Within r²SCAN on HSE06 geometries, the (Sc_Zr + Ta_Zr) complex in monoclinic ZrO₂ (charge +1, spin 1/2, about C1 symmetry, nucleus: O with 3 Zr at 2.06 to 2.16 Å, 2.73 Å from the atom with the most spin) (remark: the sign means little, as η is near 1) is found to have a quadrupolar coupling constant χ of oxygen-17 of 0.79 MHz.